r²SCAN run on CaMgZn2H8 [P-3] finished: average volume per atom = 11 Å^3/atom